Computed values

At the ωB97M(2) with measured sublimation enthalpies level, the reaction Ir(MeCp)(cod)(g) + 75/2 N2O(g) → Ir(s) + 14 CO2(g) + 75/2 N2(g) + 19/2 H2O(g) (cod: 1,5-cyclooctadiene) (remark: the same calculation in ωB97M-V missed its lab check) shows an enthalpy of reaction at 298 K of -113.65 eV.